DFT results

At the PET-OMAD-S+D3(BJ) (machine-learned potential) level, a sheet of WSeTe (Pnma) (2 layers) shows a cleavage energy of 0.93 J/m^2. According to PBE+D3(BJ), a sheet of VSe2 (P-3m1) (4 layers) has a cleavage energy of 0.62 J/m^2. At the PBE+D3(BJ) level, an isolated sheet of 4H-PbI₂ (3 layers) shows a cleavage energy of 0.21 J/m^2. At the DFT-LDA level, an isolated sheet of ZrMoS₄ (#59) (2 layers) shows a cleavage energy of 0.39 J/m^2. According to PBE+D3(BJ), an isolated sheet of CeZrO₂S₂ (#160) (1 layer) has a cleavage energy of 0.39 J/m^2. At the rev-vdW-DF2 level, an isolated sheet of NbSeTe (#186) (2 layers) shows a cleavage energy of 0.42 J/m^2. According to PBE+D3(BJ), an isolated sheet of CdI2-type HfSe₂ (4 layers) has a cleavage energy of 0.48 J/m^2. At the PET-OMAD-S+D3(BJ) (machine-learned potential) level, an isolated sheet of Ga₂SeS (#160) (2 layers) shows a cleavage energy of 0.47 J/m^2. At the PET-OMat-S+D3(BJ) (machine-learned potential) level, an isolated sheet of 2H-SnS₂ (#164) (3 layers) shows a cleavage energy of 0.33 J/m^2. According to rVV10, an isolated sheet of MoSTe (#160) (1 layer) has a cleavage energy of 0.58 J/m^2. At the r2SCAN meta-GGA level, an isolated sheet of ZrTiSe₄ (#10) (3 layers) (remark: doubtful: it includes the strain energy of another functional's geometry) shows a cleavage energy of 0.00 J/m^2. According to PBE+D3(BJ), an isolated sheet of WMoS₂Te₂ (#8) (2 layers) has a cleavage energy of 0.79 J/m^2. According to PET-OMat-S+D3(BJ) (machine-learned potential), an isolated sheet of ThTe₂I₂ (#12) (1 layer) has a cleavage energy of 0.29 J/m^2. According to PBE+D3(BJ), an isolated sheet of PbSn₃O₄ (#25) (2 layers) has a cleavage energy of 0.58 J/m^2. According to PET-OMAD-S+D3(BJ) (machine-learned potential), an isolated sheet of Sn₅S₃Se₇ (#8) (1 layer) has a cleavage energy of 0.55 J/m^2. According to PBE+D3(BJ), an isolated sheet of 1T-NbSe₂ (#164) (2 layers) has a cleavage energy of 0.65 J/m^2. According to PBE+D3(BJ), a sheet of 3R-NbS2 (R3m) (2 layers) has a cleavage energy of 0.58 J/m^2. According to MACE-MPA-0+D3(BJ) (machine-learned potential), a sheet of Bi3SbSeTe5 (Cm) (3 layers) has a cleavage energy of 0.45 J/m^2. At the r²SCAN+D3(BJ) level, an isolated sheet of LaI₃ (#148) (2 layers) shows a cleavage energy of 0.15 J/m^2. According to PBE+D3(BJ), an isolated sheet of Bi₂InSbTe₆ (#6) (2 layers) has a cleavage energy of 0.46 J/m^2. At the PET-OMat-S+D3(BJ) (machine-learned potential) level, an isolated sheet of HfSnS₂Se₂ (#6) (1 layer) shows a cleavage energy of 0.34 J/m^2. At the PET-MAD-S 1.6+D3(BJ) (machine-learned potential) level, a sheet of tetradymite (Bi2Te2S) (R-3m) (1 layer) shows a cleavage energy of 0.34 J/m^2. According to PBE+D3(BJ), an isolated sheet of 1T-TiSe₂ (2 layers) has a cleavage energy of 0.59 J/m^2. At the PET-OMat-S+D3(BJ) (machine-learned potential) level, a sheet of PbCdTe2 (R3m) (3 layers) shows a cleavage energy of 0.32 J/m^2. At the r²SCAN+D3(BJ) level, a sheet of YBr (P-3m1) (3 layers) shows a cleavage energy of 0.24 J/m^2. According to rev-vdW-DF2, a sheet of CdH2O2 (P-3m1) (2 layers) has a cleavage energy of 0.48 J/m^2. At the PBE+D3(BJ) level, an isolated sheet of WMoSe₃Te (#26) (1 layer) shows a cleavage energy of 0.57 J/m^2. At the rVV10 level, a sheet of AgBP2S6 (C2) (2 layers) shows a cleavage energy of 0.30 J/m^2. At the PBE+D3(BJ) level, an isolated sheet of BiSb₃Se₂Te₄ (#8) (1 layer) shows a cleavage energy of 0.44 J/m^2. According to PBE+D3(BJ), an isolated sheet of MoSSe (#186) (3 layers) has a cleavage energy of 0.64 J/m^2. According to r²SCAN+D3(BJ), an isolated sheet of MoSeTe (#160) (3 layers) has a cleavage energy of 0.52 J/m^2. According to DFT-LDA, an isolated sheet of WSSe (#160) (2 layers) has a cleavage energy of 0.24 J/m^2.